DFT-PBEsol gives FeCoPt (P3m1) (remark: doubtful) a magnetic moment of 1.5 Bohr magnetons per atom.
DFT-PBE predicts that a 2D form of HfSe₄Ta (-3% biaxial strain in its plane) has a vacuum work function of 4.8 eV.